DFT results

We ran r2SCAN molecular dynamics on one impact of a neutral 35 eV Ar atom on clean Si(100) surface with the p(2×2) buckled-dimer reconstruction (impact along the surface normal, target point offset 0.1 Å from the highest Si, lateral distances 0.10 Å to top Si and 1.82 Å to subsurface Si (1.4 Å deep), substrate temperature 0 K) (remark: one trajectory, not a mean) and found that its kinetic energy of the atoms that stay (at the run's end, after 459 fs) is 7.51 eV, its gain in potential energy (at the run's end, after 459 fs) is 11.63 eV and its energy carried off by the damping that stands for the surrounding solid (at the run's end, after 459 fs) is 14.48 eV.
We ran r2SCAN molecular dynamics on one impact of a neutral 6.8 eV Xe atom on uncovered Pt(111) substrate (45° off normal, 0 K slab, initial line of flight 0.97 and 1.34 Å from two outermost-layer Pt atoms) (remark: one trajectory, not a mean) and found that its kinetic energy of the atoms that stay (at the run's end, after 393 fs) is 1.36 eV, its gain in potential energy (at the run's end, after 393 fs) is 0.92 eV and its energy carried off by the damping that stands for the surrounding solid (at the run's end, after 393 fs) is 0.65 eV.
When one impact of a neutral 35 eV Ar atom on rearranged form of amorphous SiO2 with F (incident along the normal, on a line that passes 0.56 Å from F 1.4 Å below the top and 0.92 Å from Si 2.3 Å below the top, slab at 0 K) is calculated with r2SCAN molecular dynamics (remark: the total energy wasn't well conserved; one trajectory, not a mean; a learned potential made the glass), the kinetic energy of the atoms that stay (at the run's end, after 541 fs) is 3.24 eV, the gain in potential energy (at the run's end, after 541 fs) is 13.34 eV and the energy carried off by the damping that stands for the surrounding solid (at the run's end, after 541 fs) is 19.11 eV.
When one impact of a neutral 25 eV Ar atom on chlorinated monoclinic HfO2(-111), with 2.3 terminal Cl and 6.9 bridging Cl per nm² (incident along the normal, on a line that passes 0.48 Å from Cl 1.1 Å above the top and 1.72 Å from Hf 0.6 Å below the top, slab at 0 K) is calculated with r2SCAN molecular dynamics (remark: one trajectory, not a mean), the kinetic energy of the atoms that stay (at the run's end, after 418 fs) is 7.60 eV, the gain in potential energy (at the run's end, after 418 fs) is 7.86 eV and the energy carried off by the damping that stands for the surrounding solid (at the run's end, after 418 fs) is 8.16 eV.
When one impact of a neutral 25 eV H atom on uncovered Cu(111) substrate (impact along the surface normal, target point offset 0.1 Å from the highest Cu, lateral distances 0.10 Å to top Cu and 1.36 Å to subsurface Cu (2.1 Å deep), substrate temperature 0 K) is calculated with r2SCAN molecular dynamics (remark: the pseudopotentials make the closest collision's repulsion too high; one trajectory, not a mean; leaves out the loss to the electrons, which may be larger), the kinetic energy of the atoms that stay (at the run's end, after 82 fs) is 0.54 eV, the gain in potential energy (at the run's end, after 82 fs) is 0.90 eV and the energy carried off by the damping that stands for the surrounding solid (at the run's end, after 82 fs) is 0.00 eV.
When one impact of a neutral 14 eV Ar atom on graphite(0001) (incident at 45° from the normal, on a line that passes 1.26 Å from C at the top and 0.43 Å from C at the top, slab at 0 K) is calculated with r2SCAN molecular dynamics (remark: one trajectory, not a mean), the kinetic energy of the atoms that stay (at the run's end, after 177 fs) is 4.27 eV, the gain in potential energy (at the run's end, after 177 fs) is 2.33 eV and the energy carried off by the damping that stands for the surrounding solid (at the run's end, after 177 fs) is 1.49 eV.
We ran r2SCAN molecular dynamics on one impact of a neutral 50 eV Ar atom on uncovered W(110) substrate (incident along the normal, on a line that passes 0.87 Å from W at the top and 0.84 Å from W 2.1 Å below the top, slab at 0 K) (remark: one trajectory, not a mean) and found that its kinetic energy of the atoms that stay (at the run's end, after 373 fs) is 5.45 eV, its gain in potential energy (at the run's end, after 373 fs) is 7.21 eV and its energy carried off by the damping that stands for the surrounding solid (at the run's end, after 373 fs) is 10.99 eV.
We ran r2SCAN molecular dynamics on one impact of a neutral 25 eV Ar atom on clean (100) surface of Si₀.₅Ge₀.₅ with a p(2×2) arrangement of buckled dimers (incident along the normal, aimed at a point 0.1 Å from the highest atom, which is Ge, on a line that passes 0.09 Å from Ge at the top and 1.84 Å from Ge 1.7 Å below the top, slab at 0 K) (remark: one trajectory, not a mean) and found that its kinetic energy of the atoms that stay (at the run's end, after 518 fs) is 3.57 eV, its gain in potential energy (at the run's end, after 518 fs) is 10.13 eV and its energy carried off by the damping that stands for the surrounding solid (at the run's end, after 518 fs) is 9.59 eV.
When one impact of a neutral 25 eV H atom on MoS₂ in the monolayer limit (incident along the normal, aimed at a point 0.1 Å from the highest Mo atom, on a line that passes 1.77 Å from S at the top and 1.80 Å from S at the top, slab at 0 K) is calculated with r2SCAN molecular dynamics (remark: one trajectory, not a mean), the kinetic energy of the atoms that stay (at the run's end, after 75 fs) is 0.33 eV, the gain in potential energy (at the run's end, after 75 fs) is 0.73 eV and the energy carried off by the damping that stands for the surrounding solid (at the run's end, after 75 fs) is 0.00 eV.
When one impact of a neutral 5 eV F atom on bare Mo(110) (incident along the normal, aimed at a point 0.1 Å from the highest Mo atom, on a line that passes 0.10 Å from Mo at the top and 1.47 Å from Mo 2.1 Å below the top, slab at 0 K) is calculated with r2SCAN molecular dynamics (remark: the total energy wasn't well conserved; one trajectory, not a mean), the kinetic energy of the atoms that stay (at the run's end, after 111 fs) is 0.99 eV, the gain in potential energy (at the run's end, after 111 fs) is 2.17 eV and the energy carried off by the damping that stands for the surrounding solid (at the run's end, after 111 fs) is 0.02 eV.